Calculated properties

| formula | symmetry | system | method | remark | result |
|---|---|---|---|---|---|
| ZnHgMg2Se4 | I-42m, no. 121 | - | r2SCAN meta-GGA | - | refractive indices for light polarised (across c) 2.465; refractive indices for light polarised (along c) 2.375 |
| La6MnSn2S14 | P3 | at 300 K | r2SCAN meta-GGA | - | frequency below which heat is carried in 100 nm grains (50%) 37 cm-1; frequency below which heat is carried in 100 nm grains (90%) 83 cm-1 |
| Cs3N4H12F3 | I-43d, no. 220 | - | r2SCAN meta-GGA | - | static dielectric constant 6.7 |
| LaAlTeO6 | P-31c | at 600 K | r2SCAN meta-GGA | - | median free path (heat carriers) 11 nm; median speed (heat carriers) 2.9 km/s; median lifetime (heat carriers) 4.1 ps |
| Ti2CN | P4/mmm | C 1s core level | HSE06 hybrid DFT | - | binding energy from the Fermi level 281.76 eV |
| PrY3S6 | P21/m | at 600 K | r2SCAN meta-GGA | - | frequency below which heat is carried in 100 nm grains (50%) 60 cm-1; frequency below which heat is carried in 100 nm grains (90%) 135 cm-1 |
| cubic BaCl2 | - | - | r2SCAN+rVV10 | without LO-TO splitting | highest zone-center phonon 170 cm⁻¹ |
| ZnCd4Se5 | R3m, no. 160 | - | r2SCAN and r2SCAN+rVV10 | - | largest Pockels coefficient 4.62 pm/V; largest n3r 78.0 pm/V; largest n3r over the permittivity along the field 8.01 pm/V |
| CrB-type YGe | Cmcm | at 300 K | r2SCAN meta-GGA | - | median speed (heat carriers along the worst direction) 2.1 km/s; median lifetime (heat carriers along the worst direction) 12 ps |
| ZrSiO4 | I41/amd | at 300 K | r2SCAN meta-GGA | - | median free path (heat carriers) 55 nm; median speed (heat carriers) 4.4 km/s; median lifetime (heat carriers) 11 ps |
| Al5Pd4Ti | P4/mmm, no. 123 | temperature: 300 K | r2SCAN meta-GGA | - | cubic forces at classical thermal displacements percent of harmonic 20; four phonon percent of heat carrying phonons scattering 24; tunnelling percent of conductivity 5 |
| Sr2Cu3AlGe4 | P-4m2 | - | r2SCAN meta-GGA | - | plasma energy (a) 5.2 eV; plasma energy (c) 2.5 eV |